## Li2Pt2H3 (Cmmm, #65)
DFT-r2SCAN results
density: 10.56 g/cm^3
signed distance to the hull of all other phases (positive above): 31 meV atom⁻¹
cohesive energy (E_coh): 3.53 eV/atom
DOS(E_F): 0.16 per eV per atom

## Li3Ba4Ge3As2 (Pmm2, #25)
DFT-PBEsol results
density: 4.88 g/cm^3
DOS(E_F): 0.29 per eV per atom

## GaRhO3 (Pna21)
DFT-r2SCAN results
net spin moment: 0.0 μB per atom

## SbCl2F (P-1, #2)
r²SCAN+rVV10 results
remark: without LO-TO splitting
ω_max(Γ): 494 cm⁻¹

## NaSnN (P63mc)
DFT-r2SCAN results
net spin moment: 0.0 μB per atom

## VZnB (Cmcm, #63)
DFT-r2SCAN results
volume per atom: 11 Å³ per atom

## Li2TiTeO6 (Pnn2)
DFT-r2SCAN results
ΔH_f: -2.2 eV/atom

## potassium azide (R-3m, #166)
DFT-r2SCAN results
density: 2.02 g/cm^3
signed distance to the hull of all other phases (positive above): 59 meV atom⁻¹
cohesive energy (E_coh): 3.94 eV/atom
experimental value: KN3 (I4/mcm): density 2.038 g/cm³

## Rh5CdZnIn37 (P1)
DFT-r2SCAN results
net spin moment: 0.0 μB per atom

## Na2AuAs (Cmcm, #63)
DFT-HSE06 results
theoretical bandgap: 0.7 eV

## potassium isocyanate (R-3m, #166), gap: HSE06, wavelength: 532, thickness: 500
r²SCAN with independent particles and HSE06's gap, at 532 nm results
refractive index at 532 nm (for photon energies below the direct gap): 1.50
refractive-index anisotropy Δn at 532 nm (when below the direct energy gap): 0.346

## BaAg2 (P6/mmm, #191)
DFT-r2SCAN results
lowest principal value of ρ_e-ph at 300 K from the r2SCAN functional: 12.20 uOhm cm
ρ_max/ρ_min over crystal directions in r2SCAN: 1.82
r2SCAN electron-phonon resistivity at 77 K in the Ziman approximation: 3.23 uOhm cm
phonon-limited temperature coefficient of resistivity α (r2SCAN, 300 K): 0.34 % per K
Drude relaxation time at 300 K (r2SCAN): 20.6 fs
Drude plasma frequency calculated with r2SCAN: 4.07 eV

## ordered In2Te2Se0.5S0.5 (P3m1, #156)
r²SCAN+rVV10 results
net spin moment: 0.0 μB per atom

## samarium sesquitelluride (Pnma, #62)
DFT-r2SCAN results
density: 7.08 g/cm^3
signed distance to the hull of all other phases (positive above): -59 meV atom⁻¹
experimental value: density 7.31 g/cm³ (orthorhombic)

## YFeNiPt3 (P-6m2)
DFT-r2SCAN results
volume per atom: 17 Å³ per atom

## CaHf2TaHg2 (P4/mmm, #123)
linear response in PBEsol results
total EPC strength: 0.68

## RbSb2F11 (P-1, #2)
DFT-r2SCAN results
theoretical bandgap: 5.4 eV

## Pb2BiI (R-3m, #166)
r²SCAN+rVV10 results
density: 8.46 g/cm^3
signed distance to the hull of all other phases (positive above): 15 meV atom⁻¹
cohesive energy (E_coh): 2.79 eV/atom
DOS(E_F): 0.02 per eV per atom

## RbScTe4 (P4/nbm, #125)
r²SCAN, of the electrons alone, at long wavelengths results
Δn: 1.577
refr. index: 3.317

## Cs2Cd3PbBi4 (P-4m2, #115)
DFT-r2SCAN results
theoretical bandgap: 0.0 eV

## LiScB2C2 (Imm2)
DFT-r2SCAN results
ΔH_f: -0.5 eV/atom

## LiCu4Al (F-43m, #216)
DFT-PBEsol results
theoretical bandgap: 0.0 eV

## AuAsSe (Pca21, #29)
r²SCAN+D4 results
net spin moment: 0.0 μB per atom

## r-BN (R3m)
DFT-r2SCAN results
net spin moment: 0.0 μB per atom